DFT results

At the GGA-PBEsol level, monoclinic InN8Sc3Y4 (space group P2/m) (-2% strain applied along the [001] axis) shows a longest N–X distance (X = first-shell neighbor) of 2.425 angstrom and a mean ε_trans of 0.431 %.
According to PBE+D3(BJ), monoclinic B2NP (space group C2/m) (P = 0.5 GPa) has a longest N–X distance (X = first-shell neighbor) of 1.548 angstrom and a dilatation ΔV/V of -1.643 %.
According to GGA-PBEsol, monoclinic AlGaIn2N8Sc4 (space group Cm) (+4.5% strain applied along the [010] axis) has a longest N–X distance (X = first-shell neighbor) of 2.381 angstrom and a mean ε_trans of -0.886 %.
According to r2SCAN meta-GGA, orthorhombic N6Ta3VW2 (space group Pmm2) has a longest N–X distance (X = first-shell neighbor) of 2.216 angstrom.